DFT results

| compound | symmetry | case | functional | remark | result | lab value |
|---|---|---|---|---|---|---|
| Sc2PCl3 | P4/mmm, #123 | - | PBEsol | - | lowest zone-center optical phonon frequency (negative if imaginary) 77.65 1/cm | - |
| ZrN | P-6m2 | - | PBEsol | - | formation energy per atom -1.57 eV atom⁻¹ | ZrN (Fm-3m): formation enthalpy = -87 kcal/mol (298 K) |
| B2NP | R3m, #160 | +1.6% (11-20) biaxial strain | B3LYP | - | calculated Eg^dir 2.622 eV | - |
| Ga2BiN3 | P3m1, #156 | - | PBEsol | doubtful: it includes the strain energy of another functional's geometry | formation energy per atom 0.01 eV atom⁻¹ | - |
| Pt3Cd3In2 | Pmm2 | -0.5% uniaxial strain along [010] | PBE | - | density of electronic states g(E) within roughly 0.2 eV on either side of the Fermi level 0.423 states/eV per atom; ΔE vs. the undeformed cell 0.119 meV per atom; uniaxial stress (tension positive) -0.183 GPa | - |
| GaInAsSb | Pmm2, #25 | - | PBEsol | - | lattice constant a 4.286 Å; length of lattice vector b 4.323 Å; c-axis length 6.130 Å; mass per unit volume 5.574 g/cm3; mean NN distance 2.582 Å | - |
| Ni3PdSi4 | Pm, #6 | -1% strain applied along the [100] axis | GFN1-xTB (tight binding) | doubtful: it relaxed to a cell whose proportions differ from the given one's by over 8% | volume per atom 14.4 Å^3/atom | - |
| Zr4CN | P2/c, #13 | - | PBE | - | volume per atom 17.0 Å^3/atom | - |
| HfTiS2Se2 | - | sheet | r2SCAN | doubtful: it includes the strain energy of another functional's geometry | formation energy per atom -1.52 eV atom⁻¹ | - |
| Ta5HfC3Si3 | Cm | - | r2SCAN | - | density of electronic states g(E) within roughly 0.4 eV on either side of the Fermi level 0.370 states/eV per atom | - |
| Sn2O3 (tin sesquioxide) | P21/c, #14 | - | LAK | - | formation energy per atom -1.70 eV atom⁻¹ | - |
| InAuAgPd | P3m1, #156 | - | PET-OMat-S (machine-learned potential) | - | formation energy per atom -0.11 eV atom⁻¹ | - |
| MoNbAs2 | P-6m2, #187 | shear strain of +3.6% between the [1-100] and [11-20] directions | PET-OMat-S (machine-learned potential) | - | ΔE vs. the undeformed cell 4.426 meV per atom; shear stress τ 2.333 GPa | - |
| Pd6ScNaO8 | Pm-3, #200 | - | LAK | - | volume per atom 12.3 Å^3/atom | - |
| AlSi2NbO8 | I-4m2, #119 | - | MACE-MPA-0+D3(BJ) (machine-learned potential) | - | lowest zone-center optical phonon frequency (negative if imaginary) 53.70 1/cm | - |
| MoTe2 (molybdenum ditelluride) | - | ultrathin sheet | PBE | without LO-TO splitting | highest Γ-point phonon frequency 283 1/cm | - |
| Sc2YLaO6 | P-3m1, #164 | - | MACE-MPA-0+D3(BJ) (machine-learned potential) | without LO-TO splitting | highest Γ-point phonon frequency 692 1/cm | - |
| CoFe3B4 | Pm, #6 | - | PBEsol | - | density of electronic states g(E) within roughly 0.2 eV on either side of the Fermi level 0.718 states/eV per atom; near-EF spin polarization -74.45 %; maximum atom-resolved spin moment 1.190 μ_B | - |
| MgCdAl4O8 | F-43m | - | PBEsol | - | bulk modulus K 190 GPa | - |
| L12 Fe3Ge | - | - | PBEsol | - | magnetic moment 1.57 μB per atom | saturation moment per atom = 1.65 μB (cubic) |
| Al2Y5N7 | R-3m, #166 | - | PET-MAD-S 1.6 (machine-learned potential) | - | lowest zone-center optical phonon frequency (negative if imaginary) -186.4 1/cm | - |
| SiSn2GeO8 | Cmm2, #35 | - | PBE | - | volume per atom 10.7 Å^3/atom | - |
| VNbS4 | P-6m2 | - | PBE+D3(BJ) | - | magnetic moment 0.16 μB per atom | - |
| AlGa2InS6 | R3, #146 | - | HSE06@PBE | - | calculated Eg^dir 1.830 eV | - |